Simulation summary

LDA gives the (010) surface of Mg6InGa5 (C2/m) (19.3 Å film) (remark: doubtful: it includes the strain energy of another functional's geometry) a surface energy of 0.89 J/m2.
v2-sregTM predicts that MnAl5 (P21/m) has a density of states within about 0.4 eV of the Fermi level of 0.534 states/eV per atom.
HSE06 gives the (11-20) surface of Nb4ZnSnC2 (P-6m2) (4.8 Å film) a density of states within about 0.2 eV of the Fermi level of 0.350 states/eV per atom.
SevenNet-l3i5 (machine-learned potential) gives a neutral Cd vacancy (site 1 of 3) in Hg3Cd3SeTe5 (Pmm2, No. 25) (24 atoms per supercell, pure elements as reference) a defect formation energy of 1.66 eV.